At the PET-OMAD-S (machine-learned potential) level, In₂Ga₅As₇ in R3m shows a formation energy per atom of -0.26 eV/atom.
At the DFT (r2SCAN) level, AlB2-type HfB2 in P6/mmm (+2.25% biaxial strain in the (10-10) plane, other dimensions held) shows an average nearest-neighbor distance of 2.052 Å, a minimum distance from Hf to its nearest neighbors of 2.540 Å and a longest Hf–X distance (X = first-shell neighbor) of 2.560 Å.
At the DFT (PBEsol) level, Au₂AgAl in R-3m shows a Debye temperature derived from elastic moduli of 179.4 K.
According to DFT (PBEsol), Ta₂Ga in I4/mmm has a cell volume per atom of 16.7 Å^3/atom.